DFT results

Compound & Functional & Result \\
\hline
I4/mcm Zr$_2$Si(001) on Fm$\bar{3}$m MgO(100) & r2SCAN+rVV10 & minimum interfacial distance 2.42 Å; interfacial dipole shift 2.58 eV \\
Pm$\bar{3}$m NbRh$_3$(111) on Pmmn Cu$_3$Ge(100) & r2SCAN+rVV10 & work of interfacial separation 4.01 J/m²; minimum interfacial distance 2.52 Å; CPD 0.423 eV \\